Computed values

Ta (space group Im-3m, No. 229), P randomly substituted for Ta, N_defects/N_sites = 3.0/100 | r2SCAN on PBEsol geometries | electronic density of states at the Fermi energy, N(EF): 1.1 states/(eV atom)
O-site N in amorphous In-Zn mixed oxide ([In]:[Zn] = 2:1), charge +1, as N bonded to an O, with O bonded to In at 2.20 Å, In at 2.25 Å, and N bonded to In at 2.14 Å, In at 2.42 Å, In at 2.47 Å | r²SCAN (remark: a learned potential made the glass) | R_O-N: 1.512 Å | highest harmonic vibrational frequency of the defect atoms (host fixed): 688 cm⁻¹ | Bader charge on that O atom: -0.86 e | Bader charge on that N atom: -0.81 e
clean tungsten (110) surface, reaction MoCl5 → MoCl4* + Cl* at a full inhibitor layer of acetic acid (bound by AcOH → C2H3O2* + ½ H2; 7.4 per nm²), less one molecule per cell,, 1.48 nm² supercell | r2SCAN+rVV10 (remark: the inhibitors move aside, over an unknown barrier) | Bader net atomic charge of the reacting W at the saddle point: 0.19 e | Bader net atomic charge of the reacting Mo at the saddle point: 1.75 e | Bader net atomic charge of the reacting Cl at the saddle point: -0.63 e
monoclinic ZrO2, F–N complex (F_O–N_O), charge 0, on the O site with 3 Zr at 2.05 to 2.16 Å and the O site with 4 Zr at 2.15 to 2.27 Å, atom: Zr with 5 O at 2.06 to 2.26 Å, 1 N at 2.12 Å and 1 F at 2.32 Å, 2.1 Å from the defect | r²SCAN | ground-state partial charge on zirconium from Bader analysis: 2.60 e | shift in the QTAIM atomic charge of Zr from its value in the defect-free crystal: -0.06 e